Computed values

Formula & Space group & System & Method & Remark & Result \\
\hline
superlattice of alternating rutile TiO2 and SiO2 layers in the (001) orientation & - & space group C2/m, 7 cation layers alternating with 1, stress-free, rutile prototype axes with b ≥ a & LDA & the same calculation in PBEsol on the r2SCAN+rVV10 structure missed its lab check & a-axis high-frequency permittivity ε_∞ 6.85; b-axis optical permittivity 6.85; ε^∞_cc 8.12 \\
CH3CCH3 on Al-terminated Al3Ti(110) & - & - & rev-vdW-DF2 & - & smallest bond length between C of the adsorbate and Al of the surface 2.02 angstrom; max. C-H bond length (adsorbate) 1.11 angstrom; adsorbate C–C bond length 1.53 angstrom \\
Nb5Ge3 & P63/mcm, no. 193 & r2SCAN-optimized geometry & r2SCAN+SOC + Boltzmann transport with a constant mean free path & not checked against measurements & transverse orbital magnetoresistance Δρ/ρ at Bλ = 100 T nm (averaged over three axes) 4.1 %; transverse orbital magnetoresistance Δρ/ρ at Bλ = 1000 T nm (averaged over three axes) 89 %; orbital magnetoresistance with field parallel to current (average of three axes, B times mean free path = 100 T nm) 1.9 %; orbital magnetoresistance with field parallel to current (average of three axes, B times mean free path = 1000 T nm) 36 % \\
isolated Co atom on 2×1-reconstructed Si(100) with each dimer atom capped by one H & - & - & r2SCAN+rVV10 & - & nearest H neighbor distance in the transition-state geometry of the most favorable hop 1.69 angstrom; height above the topmost atom of the clean surface at the saddle point of the lowest-barrier hop -1.42 angstrom; abs(m_s) of the adatom from Hirshfeld partitioning, saddle point of the lowest-barrier hop 1.10 μ_B \\
amorphous InGaZnO4 with a low mass density of 5.24 g cm⁻³ & - & metal with the most spin at an O vacancy (charge +1) & HSE06 on r2SCAN geometries & not checked against measurements; a learned potential made the glass; this method's Ga and In couplings were 30 to 70% too small in two measured radicals; the isotropic part lacks core polarization; such forms are almost never the stable ones; some sites may ionize in a larger cell & isotropic ¹¹⁵In hyperfine coupling (mean over 12 sites where that is In) 3836 MHz; A_iso(¹¹⁵In) (min. of 12 sites where that metal is In) 2002 MHz; maximum ¹¹⁵In a_iso across the 12 sites where that metal is indium 5935 MHz; scatter (1σ) of the isotropic ¹¹⁵In hyperfine coupling (over 12 sites where that is In) 1298 MHz \\
a-InGaO (In:Ga = 1:1) & - & Ga atom (bonded to 4 O; 2.70 Å from the defect) at an O vacancy (charge +2; the missing O was bonded to 1 In and 2 Ga; nearest metals In at 2.1 Å, Ga at 2.2 Å, Ga at 2.3 Å, Ga at 2.7 Å and Ga at 3.2 Å) & r2SCAN & not checked against measurements; a learned potential made the glass; includes a lasting rearrangement of the glass; without the cell's charged background, about 0.2 eV higher per unit of positive charge; with the core hole its sign may differ & Ga 1s BE shift (initial state only) vs. mean Ga BE of the defect-free film -0.08 eV; initial-state Ga 1s core-level binding energy shift relative to the same atom in the defect-free structure -0.10 eV \\
Ru & P63/mmc & free-standing 0.21 nm thick (0001) film, 1 atomic layer & r2SCAN & not checked against measurements; magnetic here, unlike the bulk, perhaps spuriously & formation energy per atom relative to the parent bulk crystal at 0 K 2.378 eV atom⁻¹; excess energy normalized by the nominal surface area at 0 K 3.00 J/m2 \\
Zr & P63/mmc, no. 194 & Ge substituting for Zr at the I2 intrinsic stacking fault on (0001) & r2SCAN & not checked against measurements & ΔE_seg (site adjacent to the fault plane, nearest position, negative = segregation favored) -0.389 eV \\